First-principles data

We ran PBEsol on ZnFeCr4S8 (F-43m) (remark: not the ground state) and found that its D_calc is 4.070 g/cm^3, its average nearest-neighbour interatomic distance is 2.311 Å, its lattice parameter along the a axis is 9.851 Å and its average distance from the Zn site to its 4 nearest neighbors is 2.305 Å.
When In2NSb (No. 8) (uniaxially strained by -1.2% along [100]) is calculated with PBE, the strain energy is 0.900 meV atom⁻¹ and the σ_uniaxial (tensile > 0) is -0.969 GPa.
We ran PET-MAD-S 1.6 (machine-learned potential) on ordered InSb0.25As0.75 (No. 215) and found that its isotropic shear modulus μ (Hill approximation) is 22.58 GPa, its Young's modulus (Voigt–Reuss–Hill average) is 59.12 GPa, its elastic tensor component C11 is 70.59 GPa, its elastic tensor component C12 is 42.19 GPa, its elastic tensor component C44 is 30.80 GPa and its Poisson's ratio (Hill) is 0.309.
When ordered Ga0.5Al0.5As (No. 156) (P3m1-ordered, unlike-pair fraction 50%) is calculated with r2SCAN+D3(BJ), the V/N is 23 Å^3/atom.
When bismuth sodium titanate (NaBiTi2O6) (No. 99) is calculated with PW91 (remark: doubtful: it relaxed to a cell whose proportions differ from the given one's by over 8%), the bulk modulus B is 65 GPa.
When KS3I (No. 160) is calculated with PBEsol, the heat of formation is -0.1 eV atom⁻¹.
We ran SevenNet-l3i5 (machine-learned potential) on Zn2MgSe3 (No. 156) and found that its V/N is 25 Å^3/atom.
When GeSi2N4 (No. 6) (under biaxial strain of -0.5% in the (100) plane) is calculated with PET-OMat-S (machine-learned potential), the strain energy is 0.734 meV atom⁻¹ and the mean in-plane normal stress in the tension-positive convention is -2.069 GPa.